First-principles data

anatase TiO$_2$, substitutional tungsten on the titanium site, at the chemical potential limit most favorable to the defect
functional: r²SCAN with HSE06 band edges
remark: further charges may be stable
ΔH$_f$ (E$_F$ = E$_{VBM}$ + E$_g$/2): -2.78 eV

wurtzite-derived MgGeN$_2$, substitutional aluminum on the germanium site, at the chemical potential limit most favorable to the defect
functional: r²SCAN with HSE06 band edges
remark: further charges may be stable
ΔH$_f$ (E$_F$ = E$_{VBM}$ + E$_g$/2): 0.72 eV

triclinic BiZn$_2$VO$_6$ (P$\bar{1}$), vanadium on the zinc site, most favourable growth environment for this defect, position 2i, (x, y, z) = (0.28, 0.39, 0.67)
functional: r²SCAN with HSE06 band edges
ΔH$_f$ (E$_F$ = E$_{VBM}$ + E$_g$/2): -0.07 eV

Ruddlesden-Popper Ba$_2$SnO$_4$ (I4/mmm), barium on the tin site, at the chemical potential limit most favorable to the defect
functional: r²SCAN with HSE06 band edges
ΔH$_f$ (E$_F$ = E$_{VBM}$ + E$_g$/2): 3.09 eV

rock salt ScN (Fm$\bar{3}$m), substitutional hafnium on the scandium site, at the chemical potential limit most favorable to the defect
functional: r²SCAN with HSE06 band edges
remark: further charges may be stable; Its formation energy is below zero at every Fermi level, so either the crystal takes up this defect in bulk, or a competing phase that would limit it isn't listed
ΔH$_f$ (E$_F$ = E$_{VBM}$ + E$_g$/2): -0.85 eV

trigonal Hf$_2$(CN$_2$)N$_2$ (P$\bar{3}$m1), substitutional scandium on the hafnium site, in equilibrium with the host's decomposition products
functional: r²SCAN with HSE06 band edges
ΔH$_f$ (E$_F$ = E$_{VBM}$ + E$_g$/2): 0.58 eV

InGa3N4 (P-43m), Mg on In's site, in equilibrium with the phases into which the crystal would decompose
functional: r²SCAN with HSE06 band edges
remark: further charges may be stable
ΔH$_f$ (E$_F$ = E$_{VBM}$ + E$_g$/2): 0.85 eV

SrHfSi₃O₉ (P6̄c2), silicon-on-hafnium antisite, in the growth that favours it most
functional: r²SCAN with HSE06 band edges
ΔH$_f$ (E$_F$ = E$_{VBM}$ + E$_g$/2): 1.37 eV

orthorhombic Sr$_2$GeO$_4$ (Fddd), substitutional aluminum on the germanium site, at the chemical potential limit most favorable to the defect
functional: r²SCAN with HSE06 band edges
ΔH$_f$ (E$_F$ = E$_{VBM}$ + E$_g$/2): 0.54 eV

α-Al$_2$O$_3$ (R$\bar{3}$c), substitutional rhodium on the aluminum site, at the chemical potential limit most favorable to the defect
functional: r²SCAN with HSE06 band edges
remark: further charges may be stable
ΔH$_f$ (E$_F$ = E$_{VBM}$ + E$_g$/2): 0.71 eV

tetragonal Ba$_2$HfTiO$_6$ (P4mm), hafnium on the barium site, at the chemical potential limit most favorable to the defect
functional: r²SCAN with HSE06 band edges
remark: further charges may be stable
ΔH$_f$ (E$_F$ = E$_{VBM}$ + E$_g$/2): -0.03 eV

Lu2O3 (Ia-3), Hf on Lu's site, site 8a at 0 0 0, in the growth that favours it most
functional: r²SCAN with HSE06 band edges
remark: further charges may be stable
ΔH$_f$ (E$_F$ = E$_{VBM}$ + E$_g$/2): -1.48 eV

SrHfO3 (Pnma), F on O's site, site 4c at 0.48 0.25 0.57, in the growth that favours it most
functional: r²SCAN with HSE06 band edges
remark: further charges may be stable
ΔH$_f$ (E$_F$ = E$_{VBM}$ + E$_g$/2): -0.98 eV

Sr7Hf(BO3)6 (R-3), Hf on Sr's site, site 3a at 0 0 0, in the growth that favours it most
functional: r²SCAN with HSE06 band edges
ΔH$_f$ (E$_F$ = E$_{VBM}$ + E$_g$/2): -0.69 eV

triclinic Nb$_2$MoO$_8$ (P1), molybdenum on the niobium site, 1a site (0, 0, 0), most favorable growth conditions for the defect
functional: r²SCAN with HSE06 band edges
remark: further charges may be stable
ΔH$_f$ (E$_F$ = E$_{VBM}$ + E$_g$/2): -0.58 eV

cubic PoO$_2$ (Fm$\bar{3}$m), oxygen interstitial, at the chemical potential limit most favorable to the defect
functional: r²SCAN with HSE06 band edges
remark: further charges may be stable
ΔH$_f$ (E$_F$ = E$_{VBM}$ + E$_g$/2): 1.12 eV

Lu2Ti4O11 (C2/c), Cl on O's site, site 8f at 0.22 0.15 0.79, in the growth that favours it most
functional: r²SCAN with HSE06 band edges
remark: further charges may be stable
ΔH$_f$ (E$_F$ = E$_{VBM}$ + E$_g$/2): 0.27 eV

Ba5Pt2O9 (P321), K on Ba's site, site 2d at 1/3 2/3 0.25, in the growth that favours it most
functional: r²SCAN with HSE06 band edges
remark: further charges may be stable
ΔH$_f$ (E$_F$ = E$_{VBM}$ + E$_g$/2): -0.99 eV

monoclinic YScO$_2$Se (P2$_1$/m), substitutional nitrogen on the oxygen site, Wyckoff 2e, fractional coordinates (0.97, 0.25, 0.1), defect formation energy minimized over allowed chemical potentials
functional: r²SCAN with HSE06 band edges
remark: further charges may be stable
ΔH$_f$ (E$_F$ = E$_{VBM}$ + E$_g$/2): 0.86 eV

orthorhombic BaY$_2$O$_4$ (Pnma), barium on the yttrium site, 4c position, (x, y, z) = (0.07, 0.25, 0.39), growth chemical potentials minimizing the defect's E$_{form}$
functional: r²SCAN with HSE06 band edges
ΔH$_f$ (E$_F$ = E$_{VBM}$ + E$_g$/2): 0.19 eV

orthorhombic ScAlN$_2$ (Pmc2$_1$), substitutional magnesium on the scandium site, at the chemical potential limit most favorable to the defect
functional: r²SCAN with HSE06 band edges
ΔH$_f$ (E$_F$ = E$_{VBM}$ + E$_g$/2): -0.25 eV

Tb2Ti2O5S2 (I4/mmm), Nb on Ti's site, in the growth that favours it most
functional: r²SCAN with HSE06 band edges
remark: further charges may be stable
ΔH$_f$ (E$_F$ = E$_{VBM}$ + E$_g$/2): -0.10 eV

orthorhombic RbCu$_2$VS$_4$ (Ama2), substitutional manganese on the copper site, 4b position, fractional coordinates 0.25, 0.4, 0.25, optimal growth conditions for forming the defect
functional: r²SCAN with HSE06 band edges
ΔH$_f$ (E$_F$ = E$_{VBM}$ + E$_g$/2): 0.66 eV

monoclinic LaBi$_3$Te$_6$ (P2$_1$/m), substitutional gadolinium on the lanthanum site, at the chemical potential limit most favorable to the defect
functional: r²SCAN+rVV10 with HSE06 band edges
ΔH$_f$ (E$_F$ = E$_{VBM}$ + E$_g$/2): 0.12 eV